Formula  Symmetry  System  Functional  Remark  Result
CaSnCl$_4$  C2/m  -  r2SCAN-L  doubtful  directionally averaged hole effective mass (harmonic mean) 1.198 m0
Ag$_2$InF$_5$  Cmcm  biaxially strained by -0.5% in the (010) plane  DFT-r2SCAN  doubtful  directionally averaged hole effective mass (harmonic mean) 3.607 m0
B$_5$AlN$_4$P$_2$  R3  biaxially strained by -0.5% in the (0001) plane  rSCAN  -  directionally averaged hole effective mass (harmonic mean) 0.798 m0; strain energy per atom 1.014 meV per atom; average in-plane normal stress (+ tensile, − compressive) -3.453 GPa
Bi2Sb2STe5  R3m  -1% uniaxial strain along [11-20]  DFT (LDA)  -  directionally averaged hole effective mass (harmonic mean) 0.189 m0
Mg$_4$ZnS$_5$  R3m  +1.5% uniaxial deformation along [11$\bar{2}$0], cell otherwise fixed  AK13  -  directionally averaged hole effective mass (harmonic mean) 0.909 m0
CCl$_2$F$_2$  Fdd2  -  rev-vdW-DF2  doubtful  directionally averaged hole effective mass (harmonic mean) 7.787 m0
Ge$_4$Se$_3$Te  Pm  uniaxially strained by +0.8% along [010]  rSCAN  -  directionally averaged hole effective mass (harmonic mean) 0.362 m0
InGaAl4As4P2  Cm  -  DFT-PBEsol  -  directionally averaged hole effective mass (harmonic mean) 0.215 m0; modulus of rigidity (Hill average) 39.45 GPa; polycrystalline Young's modulus (Hill) 100.3 GPa; median photon energy hν for optical transitions 4.188 eV; VRH Poisson's ratio 0.271
PbZn$_4$S$_3$Se$_2$  I$\bar{4}$m2  -  DFT-r2SCAN  doubtful  directionally averaged hole effective mass (harmonic mean) 0.984 m0
beta-AgGaO$_2$  -  biaxially strained by -0.5% in the (100) plane  TM  doubtful  directionally averaged hole effective mass (harmonic mean) 5.833 m0
InSiO3  P-31m  -1% uniaxial strain along [1-100]  DFT-PBEsol  -  directionally averaged hole effective mass (harmonic mean) 0.967 m0; strain energy per atom 0.840 meV per atom; uniaxial stress σ (positive in tension) -1.843 GPa
KIn$_3$As$_2$Se$_2$  P$\bar{4}$m2  -  DFT (LDA)  doubtful: the gap is so narrow that the bands may be inverted  directionally averaged hole effective mass (harmonic mean) 0.541 m0